Calculated properties

Formula, Symmetry, Theory, Remark, Heat of formation [eV/atom]
Mg2NiCu, Fm-3m, r2SCAN-L, -, -0.11
K2HgSe2, C2/m, r2SCAN+D4, -, -0.97
GaIn3N3As, P3m1, r2SCAN meta-GGA, -, -0.05
Ni3AgO4, Fm-3m, PBE+U, -, -0.59
W2ZnC, R-3m, RPA@r2SCAN, -, 0.19
Na3CrO4, I-42m, TM, doubtful: it includes the strain energy of another functional's geometry, -1.81
Sc2InS, R3m, DFT (PBEsol), -, -1.24
KNa2VSe4, I-42m, DFT (PBEsol), -, -0.89
In4AlP4As, R3m, mBEEF, doubtful: it includes the strain energy of another functional's geometry, -0.37
Al2GeO2, I4/mmm, DFT (PBEsol), -, -1.53
CrPt2, Cm, DFT (PBEsol), doubtful, -0.08
SrPdH6, R-3m, HSE06 hybrid DFT, -, -0.30
InAlPAs, P3m1, DFT (PBEsol), -, -0.31
Hf4C3S, Cmmm, DFT-LDA, doubtful: it includes the strain energy of another functional's geometry, -1.14
C26H12Cl4GaSe14, P21/m, HSE06+D3(BJ), doubtful: it includes the strain energy of another functional's geometry, 0.15
SnHg3STe3, P3m1, r2SCAN meta-GGA, -, -0.18
Co4LiIn3, P4/mmm, OFR2, doubtful: it includes the strain energy of another functional's geometry, 0.19
LaLu5IrSe2, Amm2, DFT (PBEsol), -, -0.86
Y2GaAl4Si, Amm2, DFT (PBEsol), -, -0.49
FeNiP, P-62m, BEEF-vdW, -, -0.44
As2PTe3, Cm, rVV10, -, 0.09
MgAs2, Cmce, r2SCAN meta-GGA, -, -0.39
K2ZnCoH6, P-3m1, r2SCAN meta-GGA, -, -0.22
Ti4CdAu, Pmmn, AM05, doubtful: it includes the strain energy of another functional's geometry, -0.21